First-principles data

HSE run on WAl₃ (space group No. 12), neutral vacancy on the Al sublattice (site 1 of 6), 32-atom cell finished: density of states within about 0.4 eV of the Fermi level = 0.250 states/eV per atom
r²SCAN run on B11 TiAu (space group P4/nmm), Cu substituting for Ti, 1 in 16 finished: density of states within about 0.4 eV of the Fermi level = 0.652 states/eV per atom
optB88-vdW run on Co₃Si (space group No. 194), In on the Si site, 1 in 6 finished: density of states within about 0.4 eV of the Fermi level = 1.384 states/eV per atom, spin polarisation near the Fermi level = -51.66 %, net spin moment of the cell = 18.71 μB, largest spin moment on one atom = 1.145 μB
TASK run on CaMnSb₂ (space group No. 129), neutral vacancy on the Sb sublattice (8-fold site), 32-atom cell (remark: not the ground state) finished: density of states within about 0.4 eV of the Fermi level = 0.332 states/eV per atom, spin polarisation near the Fermi level = -14.71 %, net spin moment of the cell = 38.45 μB, largest spin moment on one atom = 4.432 μB
r²SCAN run on CrNbCN (space group P4/mmm), P substituting for N, 1 in 8 finished: density of states within about 0.4 eV of the Fermi level = 0.354 states/eV per atom, net spin moment of the cell = 0.000 μB, largest spin moment on one atom = 2.643 μB
r²SCAN run on Fe₄Co₂Pt₅Ni₅ (space group No. 38), Ga on the Pt site (next to 2 Co, 4 Fe, 2 Ni and 4 Pt), 1 in 10 finished: density of states within about 0.4 eV of the Fermi level = 0.559 states/eV per atom, spin polarisation near the Fermi level = -47.15 %, net spin moment of the cell = 43.08 μB, largest spin moment on one atom = 3.335 μB
optB88-vdW run on Nb3AgHg (space group Fmm2) finished: density of states within about 0.4 eV of the Fermi level = 0.625 states/eV per atom
HSEsol run on ordered PdGe₀.₂₅Si₀.₇₅ (space group No. 6) finished: density of states within about 0.4 eV of the Fermi level = 0.226 states/eV per atom
r²SCAN+SOC run on V9Se8 (space group P1), S substituting for Se (site 2 of 8), 1 in 16 finished: density of states within about 0.4 eV of the Fermi level = 0.603 states/eV per atom
mBEEF run on La₂Mn₃RhP₄ (space group No. 115), Cu on the Mn site (site 3 of 3), 1 in 9 (remark: doubtful: the cells may be in different spin or electronic states, so their differences needn't come from the stated change) finished: density of states within about 0.4 eV of the Fermi level = 0.594 states/eV per atom, net spin moment of the cell = 29.7 μB
r²SCAN run on MgNi₃ (space group No. 115), neutral vacancy on the Ni sublattice (16-fold site), 24-atom cell finished: density of states within about 0.4 eV of the Fermi level = 0.983 states/eV per atom
WC run on Hf₃Co₃Ga (space group No. 63), Si on the Ga site, 1 in 6 finished: density of states within about 0.4 eV of the Fermi level = 0.851 states/eV per atom
r²SCAN+rVV10 run on Mn₄Fe₃Ni₅ (space group No. 8), Al on the Ni site (site 5 of 5), 1 in 15 (remark: not the ground state) finished: density of states within about 0.4 eV of the Fermi level = 0.689 states/eV per atom, spin polarisation near the Fermi level = -52.69 %, net spin moment of the cell = 78.92 μB, largest spin moment on one atom = 3.700 μB
GGA-PBEsol run on Ga₃AlN₂As₂ (space group No. 8), neutral Al interstitial, 32-atom cell finished: density of states within about 0.4 eV of the Fermi level = 0.150 states/eV per atom
MGGAC run on Fe7Rh (space group R-3m) finished: density of states within about 0.4 eV of the Fermi level = 0.660 states/eV per atom, spin polarisation near the Fermi level = -60.09 %, largest spin moment on one atom = 2.873 μB
GGA-PBEsol run on La2Pt3AgSn4 (space group P-4m2), neutral La vacancy, 30-atom cell finished: density of states within about 0.4 eV of the Fermi level = 0.493 states/eV per atom
N12 run on Ti₂TaP (space group No. 63) finished: density of states within about 0.4 eV of the Fermi level = 0.723 states/eV per atom
TPSS run on Sc₂SnO₂ (space group No. 139) finished: density of states within about 0.4 eV of the Fermi level = 0.159 states/eV per atom
HSE run on Y₄RhAl (space group No. 216) finished: density of states within about 0.4 eV of the Fermi level = 0.604 states/eV per atom, shear modulus (Hill average) = 32.05 GPa, Young's modulus (Hill average) = 82.70 GPa, elastic constant C11 = 109.3 GPa, elastic constant C12 = 43.82 GPa, elastic constant C44 = 31.61 GPa
HSE12 run on TiCoSn (space group P63/mmc) finished: density of states within about 0.4 eV of the Fermi level = 0.499 states/eV per atom
HSEsol run on Ba₄ZnIn₂ (space group No. 139), Mg on the Zn site, 1 in 4 finished: density of states within about 0.4 eV of the Fermi level = 0.771 states/eV per atom
HSE run on Sr₂PdNiAs₄ (space group No. 6) finished: density of states within about 0.4 eV of the Fermi level = 0.297 states/eV per atom
GGA-PBEsol run on Ta₂Se (space group No. 129) finished: density of states within about 0.4 eV of the Fermi level = 0.598 states/eV per atom
HSE run on Zr₅N₅O₂ (space group No. 12), neutral vacancy on the Zr sublattice (next to 5 N and 2 O), 36-atom cell finished: density of states within about 0.4 eV of the Fermi level = 0.101 states/eV per atom